Computed values

TcF6 (Pnma) by r2SCAN+rVV10 → valence band effective density of states N_v at 300 K 5.7e+20 cm^-3, E(VB) − E(VB−1) in the spin channel of the valence-band maximum 0.00 eV, absolute energy difference between the majority- and minority-spin VBMs 2.73 eV
LaY2Mg3RhIr2 (Amm2) by r2SCAN → per-atom electron population of the occupied La(5d) states 2.5, occupied La 5d band center relative to the Fermi level -2.59 eV, per-atom electron population of the occupied La(4f) states 0.2, occupied La 4f band center relative to the Fermi level -1.91 eV, per-atom electron population of the occupied Y(4d) states 2.1, occupied Y 4d band center relative to the Fermi level -2.50 eV
tetragonal B4MnNb5Ru10 (P4/m) by r2SCAN → fractional change in magnetic moment per fractional change in volume 0.87, K 273 GPa
orthorhombic CuPtS3Sb (P212121) by r2SCAN → E_form -0.43 eV atom⁻¹
EuRu4B4 (I41/acd), 99Ru Mössbauer spectrum by r2SCAN → Ru IS vs. Ru metal -0.23 mm/s, Mössbauer quadrupole coupling of ruthenium -0.46 mm/s, electric field gradient V_zz at Ru -5.90 ×10²¹ V/m², Ru quadrupolar asymmetry parameter η_Q 0.49
orthorhombic BSnZr3 (Cmcm) by r2SCAN → bulk elastic modulus 121 GPa
TlLu2F7 (Cmmm) by r2SCAN → cell volume per atom 16.3 A^3/atom
rhombohedral LaP2Zr (R-3m) by r2SCAN → L* value 67, color coordinate a* -5, b* -1, CIE 1976 a,b chroma 5
tetragonal CuHfY (I4/mmm) by r2SCAN → real part of the relative permittivity at 633 nm 1.8, imaginary dielectric function ε_2(633 nm) 17
orthorhombic CuHgIS (Pna21) by r2SCAN+rVV10 shifted to the HSE06 gap → n_a(589 nm) 2.79, refractive index n along [010] at λ = 589 nm 2.99, refractive index along the c axis at 589 nm 3.18
orthorhombic AlTa4W3 (Pmmm) by r2SCAN → density of states at the Fermi level 0.49 per eV per atom
tetragonal AlCa2Ge3Zn4 (P-4m2) by r2SCAN → real part of the relative permittivity at 633 nm 13, imaginary dielectric function ε_2(633 nm) 22
monoclinic Ag2La4N (P21/m) by r2SCAN → maximum ρλ over the transport axes 63.4 ×10⁻¹⁶ Ω m², charge-current spin polarization P_j -21 %
Li5NBr2 (Immm) by r2SCAN shifted to the HSE06 gap → n_a(589 nm) 1.90, refractive index n along [010] at λ = 589 nm 1.93, refractive index along the c axis at 589 nm 1.90
monoclinic Ba2CuPd (P21/m) by r2SCAN → width of the hyperbolic frequency range 0.00 eV, average interband ε₂ between 800 and 2500 nm 15
tetragonal CoFe3 (P4/nmm) by r2SCAN → Fe–Co nearest-neighbor distance 2.44 Å, distance between nearest iron atoms 2.46 Å